Formula  Symmetry  Case  Theory  Remark  Result
rhombohedral Zn₃PtMg₂  R-3m  -  DFT-r2SCAN  -  atomic volume 15.9 Å3/atom
rhombohedral Be₄NaSb₃  R-3m  -  DFT-PBEsol  -  elastic tensor component C33 70.15 GPa; elastic tensor component C44 10.85 GPa; ν (Hill average) 0.346; polycrystalline longitudinal sound velocity 3.876 km/s; isotropic aggregate VS 1.883 km/s; θD^el 232.6 K
tetragonal LiKO  I4/mmm  -  DFT-PBEsol  -  static relative permittivity 6.2
rhombohedral Hf₃S₂SeTe₃  R3  -  r2SCAN+rVV10  without LO-TO splitting  highest-frequency Γ mode without LO–TO splitting 278 cm-1
monoclinic Zn₆ZrHfY₄  C2/m  -  DFT (LDA)  -  calculated band gap 0.00 eV
Ni2PdS4  Cmmm  -  DFT-r2SCAN  doubtful: two programs disagree under PBEsol  heat of formation -0.28 eV/atom
cubic Al₂NiRh  Fm-3m  -  BEEF-vdW  -  density of states within about 0.2 eV of the Fermi energy 0.622 states/eV per atom; average Fermi velocity 4.906 10⁵ m/s
rhombohedral Al₄Pt₂Co  R-3m  -  DFT-PBEsol  -  elastic tensor component C33 283.3 GPa; elastic tensor component C44 82.03 GPa; ν (Hill average) 0.286; polycrystalline longitudinal sound velocity 5.587 km/s; isotropic aggregate VS 3.058 km/s; θD^el 416.3 K
monoclinic In₂O₃  C2/m  +1.5% [100] uniaxial strain  DFT-PBEsol  -  strain-induced change in total energy 0.856 meV/atom; axial stress under uniaxial loading (tensile positive) 1.484 GPa
tetragonal GaCuBaGe₂  I-4m2  using the BaAgGaGe₂ cell parameters  r2SCAN+SOC  -  density of states within about 0.2 eV of the Fermi energy 0.288 states/eV per atom
cubic Al₄NbZr  F-43m  -0.5% biaxial strain parallel to (001)  PET-OMat-S (machine-learned potential)  -  strain-induced change in total energy 0.729 meV/atom; direction-averaged in-plane stress σip (positive for tension) -1.381 GPa
P2Te  P21/m  -  r2SCAN+D3(BJ)  -  atomic volume 23.9 Å3/atom
rhombohedral Al₂In₂PSb₃  R3m  -2% biaxial strain parallel to (0001)  DFT-PBEsol  -  density of states within about 0.2 eV of the Fermi energy 0.068 states/eV per atom; strain-induced change in total energy 7.858 meV/atom; direction-averaged in-plane stress σip (positive for tension) -2.188 GPa
orthorhombic Au₂SiS₃  Cmc2₁  -  DFT-r2SCAN  -  lowest zone-center optical phonon frequency (negative if imaginary) 34.49 cm-1; mean clamped-ion dielectric constant 5.774; directionally averaged long-wavelength refractive index 2.403
orthorhombic GaIn₄BP₆  C222  -  DFT-PBEsol  -  atomic volume 21.7 Å3/atom
rhombohedral CuKF₂  R-3m  -  DFT-PBEsol  -  electron effective mass 1.14 m₀